Simulation summary

CuAl3P2Se2 [P-4m2] / r²SCAN / E_form -0.75 eV per atom
Zn₃PtGa₄ [P4/mmm] / LDA (remark: doubtful: it includes the strain energy of another functional's geometry) / E_form -0.05 eV per atom
Zr3Zn [I4/mmm] / LDA / E_form -0.16 eV per atom
Pt₂Si₂S₅O [Cm] / GGA-PBEsol (remark: doubtful: it includes the strain energy of another functional's geometry) / E_form -0.74 eV per atom
Nb₄V₃Mo₂ [P3̄m1] / PET-OMAD-S (machine-learned potential) / E_form -0.04 eV per atom
TiV₂RuN₄ [P3̄m1] / SevenNet-0 (machine-learned potential) / E_form -0.71 eV per atom
PtNb₂S₄Se₂ [C2/m] / LDA (remark: doubtful: it includes the strain energy of another functional's geometry) / E_form -0.89 eV per atom
HfTaAlC [P6̄m2] / HSE (remark: doubtful: it includes the strain energy of another functional's geometry) / E_form -0.74 eV per atom
SrPtAl3 [I4mm] / LDA / E_form -0.70 eV per atom
InAl₃N₃As [Pm] / HSE / E_form -0.70 eV per atom
Zn₂GeSeS₃ [Cm] / r²SCAN / E_form -0.71 eV per atom
InGa3P2Sb2 [P3m1] / GGA-PBEsol / E_form -0.15 eV per atom
InGa₂BAs₃P [Cm] / GGA-PBEsol / E_form -0.08 eV per atom
manganese ditelluride [P3̄m1] / HSE (remark: doubtful: it includes the strain energy of another functional's geometry) / E_form -0.34 eV per atom [experiment: MnTe2 (Pa-3): formation enthalpy = -125.6 kJ/mol]
Ga₃AlP₃As [Amm2] / r²SCAN / E_form -0.55 eV per atom
Mg₂Pd [I4/mcm] / GGA-PBEsol / E_form -0.52 eV per atom
Te₂SeSO₈ [Cm] / BLYP (remark: doubtful: it includes the strain energy of another functional's geometry) / E_form -0.90 eV per atom
half-Heusler MgPtSn / RPA@r²SCAN / E_form -0.69 eV per atom
In₄AlAsSb₄ [R3m] / r²SCAN / E_form -0.24 eV per atom
Fe₃CuNi₂Ge₂ [Fmmm] / LDA (remark: doubtful: it includes the strain energy of another functional's geometry) / E_form -0.15 eV per atom
barium tritelluride [P4̄2₁m] / PBEsol+SOC / E_form -0.92 eV per atom
ZrV₂GaN [Cmcm] / vdW-DF-cx (remark: doubtful: it includes the strain energy of another functional's geometry) / E_form -0.91 eV per atom
Ca₂Al₃SnGe₄ [Cm] / GGA-PBEsol / E_form -0.34 eV per atom
RbAsS₂ [Cc] / SevenNet-0 (machine-learned potential) / E_form -0.67 eV per atom
IrAgZn4Si2 [P-6m2] / HSE (remark: doubtful: it includes the strain energy of another functional's geometry) / E_form -0.07 eV per atom
ZrVGa [P4/nmm] / optB86b-vdW (remark: doubtful: it includes the strain energy of another functional's geometry) / E_form -0.40 eV per atom
Rh₂ZnGe [P4/mmm] / LDA / E_form -0.50 eV per atom
TlInBi₂S₄ [R3̄m], 2 + 2 superlattice / r²SCAN / E_form -0.47 eV per atom
AgBO2 [C2/c] / LDA (remark: doubtful: it includes the strain energy of another functional's geometry) / E_form -1.69 eV per atom
Be₅CdTe₆ [P31m] / r²SCAN / E_form -0.45 eV per atom
Ti₃Mo₃C₄N₂ [P4mm] / HSE / E_form -0.64 eV per atom
moganite (silicon(IV) oxide) / GGA-PBEsol / E_form -2.85 eV per atom [experiment: SiO2 (alpha quartz, P3121): formation enthalpy = -910.94 kJ/mol]